First-principles data

hybrid DFT (HSE06) predicts that a vanadium atom occupying a Si lattice site in beta-Si₃N₄ (defect charge of +1) has a smallest eigenvalue of the on-site force-constant matrix of V of 35.4 eV/Å², a middle eigenvalue of the on-site force-constant matrix of V of 41.1 eV/Å² and a largest eigenvalue of the on-site force-constant matrix of V of 48.3 eV/Å².